DFT results

hydrogen-terminated germanium (111) with one Ge-H bond per top-layer atom, etch step (*Ge)SiBr3 → *GeBr + SiBr2(g) (SiBr2 leaving), simulation box with 1.25 nm² in-plane area / r2SCAN+rVV10 / newly formed Ge–Br bond distance in the product state: 2.36 angstrom